Simulation summary

compound & symmetry & method & E$_{f}$ [eV atom⁻¹] \\
\hline
WCo$_{2}$Ni & P4/mmm & r2SCAN meta-GGA & 0.12 \\